When substitutional Ni_Ti at the coincidence-site interface of C54-structure TiSi$_{2}$(001) with 3C-SiC(111) terminated by Si (replacing Ti at a distance of 1.4 Å from the interface plane, one solute per 0.59 nm², 3:7 surface-cell ratio, relative rotation 10.7°, SiC under 1.6% and 1% strain, lattice constants a < b < c) is calculated with r2SCAN (remark: not checked against measurements; an idealized interface, with no sites tried inside the SiC; the solute relaxes over 1 Å off that site), the E$_{seg}$ vs. substitutional solute in bulk TiSi$_{2}$ (E$_{seg}$ < 0: segregation favored) is -1.21 eV.
We ran HSE06 on a near-interfacial O_i defect in the SiO$_{2}$-on-4H-SiC(11$\bar{2}$0) structure (4H-SiC side of interface 2, 7.4 Å deep, C_1Si_2 in the +2 state, Si_4 in the -2 state) (remark: one site in one model; its depth differs with its charge; this method missed its lab check; includes rebonding) and found that its mass-weighted atomic displacement on charge capture or emission, ΔQ (0/-2) is 12.8 amu^½ Å.
We ran rev-vdW-DF2 on C$_{2}$H$_{5}$ adsorbed on Ru(0001) precovered with 1.3 dmbd per nm² (1.59 nm² cell, dmbd: 2,3-dimethylbutadiene) and found that its net adsorbate charge (Bader partitioning of the electron density) is -0.31 e, its adsorbate-induced work function change is -0.18 eV and its highest harmonic vibrational frequency of the adsorbate is 3006 cm-1.
We ran RPBE//rev-vdW-DF2 on the reaction Mo((CH3)3CN)2(N(CH3)2)2(g) → Mo(s) + 4/3 (CH3)3CNH2(g) + 2/3 CH3C(CH2)CH3(g) + 2 CH3NCH2(g) + 1/3 N2(g) (remark: this method missed its lab check, putting depositions too far uphill) and found that its electronic energy of reaction is 1.07 eV, its Δ$_{r}$G at 200 °C, p$_{i}$ = 1 bar for every gas is -1.62 eV, its Δ$_{r}$G at 300 °C, p$_{i}$ = 1 bar for every gas is -2.14 eV and its Δ$_{r}$G at 400 °C, p$_{i}$ = 1 bar for every gas is -2.65 eV.
When the gas-phase abstraction pathway from AlH(CH$_{3}$)$_{2}$ + F to Al(CH$_{3}$)$_{2}$ + HF is calculated with PW6B95-D3(BJ)//ωB97X-D3(BJ), the enthalpy of reaction at 298 K is -208.3 kJ/mol.
When Ag at the Ru/TiN coincidence phase boundary, (0001) plane of Ru against the N-terminated (111) plane of TiN (one impurity atom per 1.01 nm², near-coincidence match of 16:13 surface cells, in-plane rotation 13.9°, misfit accommodated by straining TiN 0.3% and 0.3%) is calculated with r2SCAN (remark: not checked against measurements; an idealized interface, with no sites tried inside the TiN), the free-surface segregation energy of a solute from a substitutional site in bulk Ru to the TiN fracture surface (negative if bound) is -1.62 eV.
When a B interstitial defect (B$_{i}$) in cubic ordered Mg$_{0.75}$Cd$_{0.25}$Te (space group P$\bar{4}$3m) (ordered alloy, at the chemical-potential limit that minimizes the defect formation energy, μ_B = 0 eV referenced to the element) is calculated with r²SCAN+rVV10 with HSE06 band edges (remark: a lower state may be missing; not checked against measurements), the ΔE$_{f}$(q = +2) with the Fermi energy at the VBM is 2.16 eV, the ΔE$_{f}$(q = +1) with the Fermi energy at the VBM is 2.91 eV, the ΔE$_{f}$(q = 0) with the Fermi energy at the VBM is 4.57 eV, the ΔE$_{f}$(q = -1) with the Fermi energy at the VBM is 6.78 eV, the ΔE$_{f}$(q = -2) with the Fermi energy at the VBM is 9.53 eV and the midgap formation energy is 4.29 eV.
When the etch step (*O)3Si(OH) + HF(g) + HF(g) → (*O)3SiF + HF(g) + H2O(g) (HF replacing OH, with a second HF as the proton's relay) on amorphous SiO2 with 2.1 OSiMe3 and 2.1 OH per nm² (at the Si that starts bonded to O at 1.60, O at 1.61, O at 1.62 and O at 1.65 Å, whose 1.62 Å bond breaks, 1.45 nm² cell) is calculated with RPBE//r²SCAN+rVV10 (remark: r2SCAN+rVV10 missed its lab check on barriers; one patch of a glass that a learned potential made; one site of one small amorphous model), the E(TS) − E(adsorbed reactants) is 0.97 eV, the transition-state energy relative to the separated reactants is 0.66 eV, the backward activation energy E$_{a}$,b (adsorbed products as reference) is 0.64 eV and the max(E$_{later}$ − E$_{earlier}$) over all pairs of states on the reaction pathway, desorption included is 0.97 eV.